compound, space group, system, functional, remark, result
Nb2SnS6, C2/m, -, r2SCAN-L, -, computed bandgap energy 0.0 eV
CH3F2NOS, "P-1, triclinic", under biaxial strain of +2% in the (100) plane, rVV10, -, volume per atom 11 Å3/atom
GeF4, I-43m, -, rev-vdW-DF2, -, computed smallest direct gap 5.527 eV
Pb2CSn, Ama2, +1% biaxial strain in the (001) plane, PET-OMAD-S (machine-learned potential), -, volume per atom 26 Å3/atom
TiVMo2O6, "R3, rhombohedral", -, PET-OMat-S (machine-learned potential), doubtful: it relaxed to a cell whose proportions differ from the given one's by over 8%, volume per atom 12 Å3/atom
Fe2In, "P-3m1, trigonal", -, DFT (r2SCAN), -, volume per atom 15 Å3/atom
LiNbIrAl, "F-43m, cubic", -, DFT (PBEsol), -, vL (polycrystal) 5.801 km/s; transverse sound velocity vt of the polycrystalline aggregate 3.263 km/s; Debye characteristic temperature from elastic data 445.7 K
Pt2TaS6, "C2/m, monoclinic", -, r2SCAN+rVV10, -, E_form -0.7 eV/atom
YAlCl6, "C2, monoclinic", -, rev-vdW-DF2, -, volume per atom 26 Å3/atom
Lu3InC, "Pm-3m, cubic", under biaxial strain of +1.6% in the (110) plane, DFT (r2SCAN), -, density of states within about 0.2 eV of the Fermi energy 0.098 states/eV per atom; mean in-plane stress (negative in compression) 3.437 GPa
La2NiAs, "Pnma, orthorhombic", -, DFT-LDA, -, density of states within about 0.4 eV of the Fermi energy 0.792 states/eV per atom
corundum-type V2O3, R-3c, +3% uniaxial strain along [11-20], DFT (PBEsol), -, total magnetic moment per atom 0.4 μB/atom
Ag6ZnGa, "P-6m2, hexagonal", -, DFT (r2SCAN), -, volume per atom 17 Å3/atom
SrNiIn, "Pnma, orthorhombic", -, DFT (PBEsol), -, lowest ω_opt(Γ) (< 0 if imaginary) 67.48 cm-1
Li2CaPH, "Cmcm, orthorhombic", -, SevenNet-0 (machine-learned potential), -, lowest ω_opt(Γ) (< 0 if imaginary) -397.6 cm-1
InGa3Al2N6, "R3, rhombohedral", -, DFT (r2SCAN), -, lattice parameter a 5.579 angstrom; lattice parameter c 15.60 angstrom; density 5.473 g/cm3; mean nearest-neighbor separation 1.928 angstrom; shortest In nearest-neighbour distance 2.120 angstrom; longest center-to-vertex distance in the In coordination polyhedron 2.136 angstrom